Simulation summary

r2SCAN gives orthorhombic Cu2GeSe3 (+1% biaxial strain in the (001) plane, other dimensions held) a mean distance to the nearest neighbour of 2.401 Å, a shortest distance from Ge to its first shell of neighbours of 2.389 Å and a longest distance from Ge to its first shell of neighbours of 2.520 Å.